When manganese on the gallium site (MnGa) (site 1 of 2) in hexagonal Ga2S3 (1/12 substitution) is calculated with DFT-LDA, the net magnetic moment of the simulation cell (spin only) is 4 μB and the largest local spin magnetic moment μ_spin is 4.289 μB.
We ran HSE12 on the (010) Mg2Zn2S3Te surface (Cm) (4.0 Å thin film) and found that its E_vac − E_CBM is 2.68 eV.
When the (001) surface of WV2O6 (P42/mnm) (8.6 Å film) is calculated with BEEF-vdW, the DOS within ~0.2 eV of EF is 0.490 states/eV per atom, the spin polarization near EF is 94.78 % and the largest local spin magnetic moment μ_spin is 1.648 μB.
We ran r²SCAN on the (110) Rh3PtAl4 surface (P4/mmm) (6.2 Å thin film) and found that its DOS within ~0.2 eV of EF is 0.490 states/eV per atom.
We ran r²SCAN on IrCuZnGa (I-4m2) and found that its DOS within ~0.2 eV of EF is 0.291 states/eV per atom and its average electron speed at the Fermi level is 7.684 10⁵ m/s.
We ran GGA-PBEsol on a (101) film of IrAuSn4 (~11 Å thick ({111} of the parent cubic lattice), outermost Sn replaced by Ge) and found that its DOS within ~0.2 eV of EF is 0.412 states/eV per atom.
We ran GGA-PBEsol on MoRu2Si (P4/mmm) and found that its formation energy is -0.40 eV atom⁻¹.
When I substituting for Te in Sc5Si2Te (Fmmm) (1 in 4) is calculated with DFT-LDA (remark: doubtful: it includes the strain energy of another functional's geometry), the ΔE_sub is 0.90 eV.